Calculated properties

Formula & Space group & System & Theory & Remark & Result \\
\hline
ordered Rb$_{0.75}$K$_{0.25}$H & Cmmm, No. 65 & - & HSEsol & doubtful & hole mass (harmonic mean over directions) 0.899 m_e \\
Ba2MgSeO6 & Fm-3m & - & r²SCAN+D4 & doubtful & hole mass (harmonic mean over directions) 1.409 m_e \\
In2Ga3AlP2As4 & P1 & - & DFT-r2SCAN & - & hole mass (harmonic mean over directions) 0.207 m_e; highest zone-centre vibration of the computed cell 394.5 cm⁻¹; energy of mixing from Ga5AlP2As4 and In5AlP2As4 in the R3 structure 12.89 meV/atom \\
Ga$_2$Al$_2$As$_3$Bi & Cmm2, No. 35 & - & DFT-r2SCAN & - & hole mass (harmonic mean over directions) 0.113 m_e; shear modulus (Hill average) 38.94 GPa; Young's modulus (Hill average) 97.07 GPa; Poisson's ratio (Hill average) 0.246; longitudinal speed of sound in a polycrystal 4.706 km/s \\
CaYAgSe3 & Cmcm & - & DFT-r2SCAN & - & hole mass (harmonic mean over directions) 0.550 m_e \\
HgGaAlTe$_3$Se & P1, No. 1 & - & DFT-r2SCAN & - & hole mass (harmonic mean over directions) 0.284 m_e; highest zone-centre vibration of the computed cell 338.5 cm⁻¹ \\
BaSrAsBr & R3m, No. 160 & - & DFT (LDA) & doubtful & hole mass (harmonic mean over directions) 1.426 m_e \\
Li6BiSb & P4/mmm & 1 + 1 superlattice & DFT-PBEsol & - & hole mass (harmonic mean over directions) 0.241 m_e; shear modulus (Hill average) 25.50 GPa; Young's modulus (Hill average) 60.40 GPa; Poisson's ratio (Hill average) 0.184; longitudinal speed of sound in a polycrystal 3.884 km/s; transverse speed of sound in a polycrystal 2.417 km/s \\
In$_3$Al$_3$As$_4$Sb$_2$ & Cm, No. 8 & - & DFT-r2SCAN & - & hole mass (harmonic mean over directions) 0.180 m_e \\
K$_2$ScSbTe$_3$S & Pm, No. 6 & - & r²SCAN+rVV10 & - & hole mass (harmonic mean over directions) 1.039 m_e \\
MgZn$_2$S$_2$Se & I$\bar{4}$m2, No. 119 & - & WC & - & hole mass (harmonic mean over directions) 0.401 m_e \\
HgSiSbH & P3m1, No. 156 & - & r²SCAN+rVV10 & doubtful & hole mass (harmonic mean over directions) 0.265 m_e \\
Na$_2$LiRhCl$_6$ & R3, No. 146 & - & DFT-r2SCAN & doubtful & hole mass (harmonic mean over directions) 3.907 m_e \\
Mg$_3$NbSbO$_8$ & R3m, No. 160 & - & DFT-HSE06 & doubtful & hole mass (harmonic mean over directions) 1.484 m_e \\
PbAs$_2$Te$_4$ & R$\bar{3}$m, No. 166 & - & LDA (VWN) & - & hole mass (harmonic mean over directions) 0.191 m_e \\
HfSnTe4 & I-4 & - & LMBJ & - & hole mass (harmonic mean over directions) 0.610 m_e \\
GaZrCN & R3m, No. 160 & - & DFT-r2SCAN & doubtful & hole mass (harmonic mean over directions) 0.319 m_e \\
Sr$_2$HfZr$_2$O$_8$ & C2/m, No. 12 & - & EV93 & - & hole mass (harmonic mean over directions) 2.460 m_e \\
ordered AlAs$_{0.2}$Sb$_{0.8}$ & Imm2, No. 44 & - & mBJ & - & hole mass (harmonic mean over directions) 0.359 m_e \\
Ca3PbTe2Br4 & Pm & - & rVV10 & - & hole mass (harmonic mean over directions) 0.705 m_e; shear modulus (Hill average) 11.64 GPa; Young's modulus (Hill average) 29.84 GPa; highest zone-centre vibration of the computed cell 209.9 cm⁻¹; energy of mixing from Pb2TeBr2 and Ca2TeBr2 in the R-3m structure 1.064 meV/atom; Poisson's ratio (Hill average) 0.282 \\
RbAlSe$_2$ & R$\bar{3}$m, No. 166 & - & SCAN & - & hole mass (harmonic mean over directions) 0.565 m_e \\
ZnGaAlS$_2$O$_2$ & C2, No. 5 & - & r²SCAN+D3(BJ) & - & hole mass (harmonic mean over directions) 0.687 m_e; highest zone-centre vibration of the computed cell 712.0 cm⁻¹; energy of mixing from ZnGaAlS4 and ZnGaAlO4 in the I-4 structure 74.32 meV/atom \\
LiNbF$_6$ & Fm$\bar{3}$m, No. 225 & - & DFT-r2SCAN & doubtful & hole mass (harmonic mean over directions) 3.616 m_e \\
Cs$_2$NaAlBrF$_5$ & I4mm, No. 107 & - & DFT (LDA) & - & hole mass (harmonic mean over directions) 0.831 m_e \\